Computed values

- a single Rh adatom on bare WC(0001), ending in W: rev-vdW-DF2 (remark: the same calculation in r2SCAN+rVV10 missed its lab check on barriers) minimum activation energy for surface diffusion by hopping 0.679 eV
- Mo/Ru(0001) (single adatom, 3% biaxial compression): r²SCAN+rVV10 (remark: not checked against measurements) minimum activation energy for surface diffusion by hopping 0.565 eV
- lone Cu adatom on the Ni-alloyed Co(0001) surface, with Ni in 25% of top-layer sites: r²SCAN+rVV10 (remark: not checked against measurements; the added element's arrangement is assumed) minimum activation energy for surface diffusion by hopping 0.077 eV
- lone Cu adatom on the Ni-alloyed W(110) surface, with Ni in 25% of top-layer sites: RPBE (remark: not checked against measurements; the added element's arrangement is assumed) minimum activation energy for surface diffusion by hopping 0.378 eV
- Ni/TiN(100) (single adatom, bare surface): RPBE (remark: the same calculation in r2SCAN+rVV10 missed its lab check on barriers; the program warned about an electronic state) minimum activation energy for surface diffusion by hopping 0.416 eV
- isolated Cr atom on H–Si(111) with one H bonded to every outermost Si atom: HSE06//r²SCAN+rVV10 (remark: the same calculation in r2SCAN+rVV10 missed its lab check on barriers; the program warned about an electronic state; may depend on the cell and k-mesh) minimum activation energy for surface diffusion by hopping 0.110 eV
- single adsorbed Rh atom on Rh(111) surface-alloyed with Au to 25% of the top layer: DFT (PBEsol) (remark: not checked against measurements; functionals disagree on its spin; the added element's arrangement is assumed) minimum activation energy for surface diffusion by hopping 0.728 eV
- single molybdenum atom on the (100) face of iridium: r²SCAN+rVV10 (remark: this method missed its lab check on barriers) minimum activation energy for surface diffusion by hopping 1.352 eV, Ea for exchange with a surface atom 1.017 eV